Calculated properties

Formula, Space group, Functional, r2SCAN Eg w/o SOC [eV]
KAtCl4, #140, DFT (r2SCAN), 2.56
Bi2ScRhO6, #14, DFT (r2SCAN), 1.71
TlCaBiI6, #149, DFT (r2SCAN), 2.60
CsBr2F11, #140, DFT (r2SCAN), 3.52